According to GAM, a (010)-oriented surface of GaIn3PSb3 (Cm, No. 8) (thickness t = 8.8 Å) has a VBM depth below vacuum of 4.69 eV.
At the r2SCAN level, Mg substituting for Ca (16-fold site) in Ca3Pt2Ga9 (C2/m) (1 in 6) shows a substitutional energy of 1.86 eV.
At the HSE06 level, a (11-20) surface slab of Ni2TaP2 (thickness ≈ 15 Å, indices referred to the ordered cell) shows a WF of 4.83 eV.
According to r2SCAN, Cs substituting for Ba (next to 12 Ba) in Ba3Sr (P-6m2) (1 in 27) has a DOS within ~0.4 eV of E_F of 1.685 states/eV per atom.
At the PBEsol+D3(BJ) level, a (10-10)-oriented surface of ZnCaO2 (P3121, No. 152) (thickness t = 6.3 Å) shows a CBM depth below vacuum of 2.05 eV.
At the HSE06 level, the point defect Mg_Bi (site 1 of 3) in ordered Hf0.25Zr0.75Bi (Pmmn, No. 59) (sublattice concentration 1/16) shows a DOS within ~0.4 eV of E_F of 0.467 states/eV per atom.
According to PET-OMat-S (machine-learned potential), the point defect V_Al^0 (site 2 of 4) in Al2BP3 (Cm, No. 8) (72-atom supercell, referenced to the pure elements) has an E_form of 3.70 eV.
According to HSE06, a (100)-oriented surface of Tl5LaS4 (C2/m, No. 12) (thickness t = 16.6 Å) has an E_surf of 0.04 J m-2.
At the PBEsol level, the point defect In_Sn (site 3 of 3) in Sn5Se6 (C2/m, No. 12) (5% In substitution) shows a DOS within ~0.4 eV of E_F of 0.397 states/eV per atom.
According to HSE06, a neutral O vacancy (next to 1 Sb and 2 V) in SbVO4 (I41md) (24-atom cell, from the pure elements) (remark: doubtful: it includes the strain energy of another functional's geometry) has an E_form of 3.85 eV.
According to HSE06, a neutral Sc vacancy (site 2 of 2) in YSc4AlN6 (P2/m) (24-atom cell) (remark: doubtful: the moment doesn't fit the electron count, so bands are partly filled on this k-mesh) has a computed widest DOS gap near the Fermi level E_F of 0.405 eV, a computed gap between the highest occupied and lowest unoccupied levels of 0.000 eV, a total spin moment per cell of 2.25 μ_B and a maximum site-projected spin moment of 0.538 μ_B.
At the PBEsol level, the point defect As_Bi^0 in Sc4AsSb2Bi (P2/m, No. 10) (32-atom host supercell) shows a DOS within ~0.4 eV of E_F of 0.227 states/eV per atom.
According to r2SCAN+rVV10, the point defect Ga_Mg in post-perovskite MgGeO3 (sublattice concentration 1/6) has a total spin moment per cell of 0.926 μ_B and a maximum site-projected spin moment of 0.417 μ_B.
At the vdW-DF2 level, the point defect Sc_Hf^0 in Hf3ScN2 (P-3m1, No. 164) (36-atom host supercell) shows a DOS within ~0.4 eV of E_F of 0.741 states/eV per atom.
According to HSE12s, InSbO3 (R3m, No. 160) has a computed energy band gap of 4.55 eV.
According to vdW-DF-cx, the (110) surface of YScAgCu (P4mm) (7.2 Å film) has a DOS within ~0.2 eV of E_F of 0.876 states/eV per atom.
At the PBEsol level, a (110)-oriented surface of Cu3Ag2 (P4/mmm, No. 123) (thickness t = 7.9 Å) shows a computed energy band gap of 0.00 eV.
At the r2SCAN level, Pd3La3CdLi2 (Amm2, No. 38) shows a computed energy band gap of 0.00 eV.
At the r2SCAN+SOC level, a (101)-oriented surface of Au4Nb (I4/mmm, No. 139) (thickness t = 8.6 Å) shows a WF of 4.82 eV.
At the HSE06 level, a (11-20) surface slab of AgBa2Si (slab thickness of about 9 Å, indexed in the ordered cell, Ag atoms nearest the surface replaced with Cu) (remark: doubtful: the cells may be in different spin or electronic states, so their differences needn't come from the stated change) shows a VBM depth below vacuum of 2.49 eV.
At the PBEsol level, a (11-20)-oriented surface of NiPdF2 (R-3m, No. 166) (thickness t = 5.7 Å) shows an E_surf of 0.75 J m-2.
At the PET-OMat-S+D3(BJ) (machine-learned potential) level, the point defect P_S (site 3 of 4) in SnWS4 (P-3m1, No. 164) (sublattice concentration 1/24) shows a substitutional energy of 1.45 eV.
According to r2SCAN, the point defect V_Pt^0 (site 2 of 6) in Ag2Pt3 (P1, No. 1) (30-atom host supercell, Pt-rich regime) has an E_form of 1.23 eV.
At the r2SCAN level, the point defect Ge_Sn^0 in SnSr2Ge2 (P4/mbm, No. 127) (30-atom host supercell) (remark: doubtful: the cell's symmetry or starting geometry may have kept it from a lower structure) shows a mean outward relaxation of the nearest neighbours around the defect of -0.034 Å and a maximum change in position of a host atom of 0.036 Å.